DFT results

1. gaseous IrCp(CO)⁻, doublet, anion of: carbonyl(cyclopentadienyl)iridium: ωB97X-D3(BJ) distance from the Ir centre to the nearest ligand C atom 1.801 Å, center-to-ligand d_max(Ir–C) 2.330 Å, θ(C-Ir-Cp) 153 degrees
2. Hf0.5Zr0.5O2:(Sc,Ta) in the polar Pca2₁ phase, on 3.12% and 3.12% of cation sites respectively, unstressed, one Hf15Zr15ScTaO64 SQS, uniform polarization inversion, SA-type oxygen displacement across the cation planes, Pbcm structure on the path: HSE06 on r2SCAN+rVV10 geometries (remark: not checked against measurements) transition-state energy for polarization switching, relative to the initial polar state 180.9 meV per formula unit
3. reaction in which H2O2 oxidizes the Si-Si bond of the silicon model cluster SiH(SiH3)2-SiH3 in water, 3 extra explicit H2O, [etchant] = 1 M, multistep oxidation pathway: r2SCAN-D4/SMD//B3LYP-D4 (remark: this method missed its lab check; in ωB97M-V/SMD it lies below a neighboring minimum, so is no barrier from that side) first transition-state Gibbs energy referenced to infinitely separated reactants (silicon–oxygen bond formation and 2 hydrogen transfers, 25 °C) 82.0 kJ mol⁻¹
4. bare TiN(100), reaction MeSH → SMe* + H* (by S-H scission, on the surface's metal atoms; MeSH = methanethiol), 1.16 nm² cell: RPBE//r2SCAN+rVV10 (remark: not checked against measurements) ΔE, separated reactants → adsorbed products -0.21 eV
5. amorphous Ta2O5 film surface with an areal OH density of 4.7/nm², reaction Ru(tmm)(CO)3 → Ru(tmm)(CO)2* + CO (Ru(tmm)(CO)3 = tricarbonyl(trimethylenemethane)ruthenium) at a full inhibitor layer of trimethoxy(propyl)silane (bound by Si(nPr)(OMe)3 + H* → SiC5H13O2* + CH4O; 1.6 per nm²), slab cell with a surface area of 1.27 nm²: r2SCAN+rVV10 (remark: not checked against measurements; one patch of a glass that a learned potential made; the slab has a lower form) ΔE, separated reactants → adsorbed products 0.47 eV, reaction energy including product desorption, relative to the separated reactants 0.80 eV
6. amorphous InGaZnO4 (cooled at 270 K/ps), O atom (bonded to 2 In and 1 Zn; 3.70 Å from the defect) at interstitial H (charge +1; as a hydroxyl; nearest metals Ga at 2.5 Å, Zn at 2.5 Å, Ga at 2.7 Å, Ga at 3.4 Å and In at 3.4 Å): DFT-r2SCAN (remark: such values missed their lab check; a learned potential made the glass) ¹⁷O quadrupole coupling C_Q (eQV_zz/h) 4.37 MHz, asymmetry parameter η of the electric field gradient tensor 0.18
7. gas-phase dissociative ionization e⁻ + BMe2I → BMeI⁺ + CH3 + 2 e⁻: B2GP-PLYP-D3(BJ)//ωB97X-D3(BJ) (remark: not checked against measurements) reaction threshold energy from thermochemistry at 0 K 10.80 eV
8. P42/nmc tetragonal HfO2, Be on 9.38% of cation sites, compensating O vacancies on 4.69% of O sites, stress-free, Hf29Be3O61 SQS supercell, one configuration: DFT-r2SCAN (remark: not checked against measurements; the tetragonal cell is distorted, and is tetragonal only on average) short lattice constant of the pseudocubic cell 5.058 Å, second-longest pseudocubic lattice parameter 5.070 Å, max(apc, bpc, cpc) 5.183 Å
9. rutile (TiO2), hydrogen in an interstitial position, charge 0, spin 1/2, about C1 symmetry, nucleus: O with 3 Ti at 1.89 to 2.05 Å, 2.05 Å from the atom with the most spin: r2SCAN on HSE06 geometries spin density integrated over the atom's Voronoi cell 0.010 electrons
10. ZB InP, phosphorus monovacancy (V_P), q = +1, without phonon-carrier scattering: HSE06 (partly with r2SCAN force constants) + T-matrix and Boltzmann transport (remark: the same calculation in r2SCAN missed its lab check on dopants that give free carriers; the defect's scattering is probably a little low; rough, as it's largely extrapolated to long waves; a lower structure may have been missed; this charge state may not be the stable one) lattice thermal conductivity at 300 K for a defect concentration of 1 × 10²¹ cm⁻³ 5.52 W/(m K)
11. Si(100)-(2×1), with one NH2 and one H on each dimer, and every NH2 on the same side of the row, recoil ejection of NH2 from the surface, individual trajectory after a 4.814 eV surface-normal kick toward the vacuum on NH2 as a whole, linked to the slab by 1 N–Si bond, its N located 0.61 Å below the uppermost atom, 1.18 nm² cell at 0 K: r2SCAN molecular dynamics outward normal displacement Δz of NH2 at 7.41 fs 0.53 Å, outward normal displacement Δz of NH2 at 16.19 fs 1.02 Å, outward normal displacement Δz of NH2 at 28.19 fs 1.50 Å, outward normal displacement Δz of NH2 at 46.19 fs 2.04 Å
12. Hf0.5Zr0.5O2:Sn (Pca2₁, Sn on 18.8% of cation sites), stress-free, Hf13Zr13Sn6O64 SQS supercell, one configuration: r2SCAN+rVV10 cell volume normalized per cation site 33.65 Å³, mean polar displacement of the anions from their fluorite sites 0.254 Å